Computed values

r2SCAN gives the (100) CsAlTe2 surface (#15) (11.1 Å film) an electron affinity of 2.6 eV. PBEsol gives silicon at the indium position in chalcopyrite silver indium sulfide (1 in 8) a substitution energy E_sub of 0.8 eV. HSE06 predicts that the neutral magnesium vacancy in Mg2LaNi9 (#166) (36-atom cell) has a density of states N(E) averaged over approximately E_F ± 0.4 eV of 0.329 states/eV per atom, a spin polarization near the Fermi level of -25.77 %, a total magnetization of the cell of 10.18 μ_B and a maximum local spin moment of 0.707 μ_B. rVV10 gives the neutral gallium vacancy (site 6 of 8) in ordered GaTe0.125Se0.75S0.125 (#156) (48-atom cell, from the pure elements) a formation enthalpy of 1.2 eV. WC predicts that the (110) chalcopyrite In0.5Ga0.5Sb surface (13.4 Å film) has an electron affinity of 3.8 eV. HSE06+D3(BJ) gives gold difluoride (#64) a calculated bandgap of 0.0 eV. r2SCAN predicts that BaLa2O2 (#139) has a length of lattice vector a of 4.185 Å, a unit-cell edge length c of 19.83 Å, a mass density of 4.276 g cm⁻³, a mean nearest-neighbour distance of 2.744 Å and a minimum interatomic distance of 2.384 Å. optB86b-vdW predicts that WAlN2 (P3m1) has a calculated bandgap of 0.0 eV.